formula & space group & case & functional & remark & energy per atom referenced to the P3m1 structure [meV per atom] \\
\hline
niningerite (magnesium monosulfide) & - & - & vdW-DF3-opt2 & - & -49.62 \\
15R-zinc monosulfide & - & - & rVV10 & - & 0.93 \\
SiSn & F$\bar{4}$3m, No. 216 & - & DFT (r2SCAN) & - & 0.87 \\
CuIn3 & Pm-3m & - & PET-MAD-S 1.6 (machine-learned potential) & - & 86.76 \\
AuPbBi & F$\bar{4}$3m, No. 216 & - & DFT-PBEsol & doubtful & -47.71 \\
wurtzite cadmium monosulfide & P6$_3$mc, No. 186 & from an initial WZ structure & Stillinger-Weber (force field) & - & 0.00 \\
cuprous hexafluoroantimonate & R$\bar{3}$, No. 148 & - & SevenNet-l3i5 (machine-learned potential) & doubtful: it includes the strain energy of another functional's geometry & -30.93 \\
Ta2CN & I41/amd & - & revTPSS & doubtful: it includes the strain energy of another functional's geometry & -541.6 \\
PbHgSe2 & Pnma & - & DFT (LDA) & doubtful: it includes the strain energy of another functional's geometry & -0.57 \\
HfTaZr & P4/nmm, No. 129 & - & vdW-DF3-opt2 & doubtful: it includes the strain energy of another functional's geometry & 15.11 \\